Calculated properties

With r2SCAN, we obtain for EuLi<sub>2</sub> (space group Fd-3m) a magnetization M of 2.67 Bohr magnetons per atom. Calculations on RuTiSr<sub>2</sub>O<sub>6</sub> (space group I4/m) (uniaxially strained by +3% along [001]) with r2SCAN yield a magnetization M of 0.20 Bohr magnetons per atom. With vdW-DF-cx, we obtain for NbHf<sub>2</sub>TiO<sub>8</sub> (space group P2) (uniaxially strained by -0.75% along [010]) a magnetization M of 0.06 Bohr magnetons per atom. With PBE, we obtain for VLaB<sub>2</sub> (space group Pnma) a magnetization M of 0.00 Bohr magnetons per atom. Calculations on CoAg (space group R-3m) with r2SCAN yield a magnetization M of 0.93 Bohr magnetons per atom. With LDA (VWN), we obtain for WCrSiN (space group Pmm2) (on the lattice of WMoSiN) a magnetization M of 0.09 Bohr magnetons per atom. With LDA, we obtain for Fe<sub>2</sub>NF (space group P-4m2) (at p = 5 GPa) a magnetization M of 0.73 Bohr magnetons per atom. Measurements on CoPd (Fm-3m) find a saturation moment per atom of 1.16 μB (extrapolated to 0 K and infinite field, magnetic induction). Calculations on CoPd (space group C2/m) with PBEsol yield a magnetization M of 1.11 Bohr magnetons per atom. Calculations on V<sub>2</sub>MnCrO<sub>7</sub> (space group C2) with PBEsol yield a magnetization M of 0.82 Bohr magnetons per atom. Calculations on V<sub>2</sub>MgF<sub>10</sub> (space group C2/m) with PBE+U yield a magnetization M of 0.00 Bohr magnetons per atom. Calculations on LiMnPO4 (space group Pnma) (-1.5% uniaxial strain along [001]) with PBEsol (remark: not the ground state) yield a magnetization M of 0.71 Bohr magnetons per atom. Calculations on Ba2FeTaO6 (space group P4/mmm) (-3% biaxial strain in the (001) plane) with vdW-DF-cx (remark: not the ground state) yield a magnetization M of 0.39 Bohr magnetons per atom.